Simulation summary

Crystal & Space group & System & Method & Result \\
\hline
Ca2Au2Pb & P4/mbm & -1% uniaxial strain along [110] & DFT (r2SCAN) & density of states N(E) averaged over approximately E$_F$ ± 0.2 eV 0.371 states/eV per atom; uniaxial tensile stress (negative in compression) -0.680 GPa \\
dhcp Ag & - & uniaxially strained by +1.5% along [1$\bar{1}$00], zero transverse strain & DFT (r2SCAN) & density of states N(E) averaged over approximately E$_F$ ± 0.2 eV 0.261 states/eV per atom; avg. Fermi velocity v$_F$ 14.23 10⁵ m/s \\
hexagonal Se$_4$TaW & P$\bar{6}$m2 & under biaxial strain of +1% in the (0001) plane & rev-vdW-DF2 & density of states N(E) averaged over approximately E$_F$ ± 0.2 eV 0.437 states/eV per atom; elastic strain energy 2.651 meV/atom; direction-averaged in-plane stress σ$_{ip}$ (positive for tension) 2.052 GPa \\
hexagonal B$_2$Hf & - & [0001] axis strained uniaxially by +3% & DFT (PBEsol) & density of states N(E) averaged over approximately E$_F$ ± 0.2 eV 0.093 states/eV per atom; elastic strain energy 10.96 meV/atom; uniaxial tensile stress (negative in compression) 12.13 GPa \\
Sr2TiVO6 & P4/mmm & +2.25% shear strain between [100] and [001] & DFT (r2SCAN) & density of states N(E) averaged over approximately E$_F$ ± 0.2 eV 0.182 states/eV per atom; spin polarization near the Fermi level 99.47 %; largest single-site spin moment (m$_{max}$) 0.981 Bohr magnetons; elastic strain energy 2.259 meV/atom; shear component of the stress tensor 2.752 GPa \\
BrNiS & - & freestanding sheet, +6% uniaxial strain along the shortest lattice vector, other dimensions fixed & DFT-LDA & density of states N(E) averaged over approximately E$_F$ ± 0.2 eV 0.649 states/eV per atom; elastic strain energy 24.13 meV/atom; uniaxial stress (tension positive) 5.138 N/m \\
MoTa2NbC4 & Pmm2 & at 5 GPa & rev-vdW-DF2 & density of states N(E) averaged over approximately E$_F$ ± 0.2 eV 0.611 states/eV per atom \\
PdCuIn & P3m1 & - & DFT (PBEsol) & density of states N(E) averaged over approximately E$_F$ ± 0.2 eV 0.354 states/eV per atom \\